DFT results

compound & symmetry & case & functional & result \\
\hline
AgYS2 & C2/m & (001) surface, t_film = 12.2 Å & HSE06 & calculated bandgap energy 1.84 eV \\
AlSc2N3 & P2_1/m & (100) surface, t_film = 10.6 Å & r²SCAN & ⟨dNN⟩ 2.026 angstrom; slab thickness d between the centres of the outermost atoms 9.233 angstrom; closest atom–atom distance 1.883 angstrom \\
Mg6Hg3SeS5Te3 & P31m & - & r²SCAN & conduction-band effective mass 0.14 m0 \\
α-Cr2Ti & - & Hf(Ti) defect, substitution level 1/8 & HSE06 & ΔE_sub 0.33 eV \\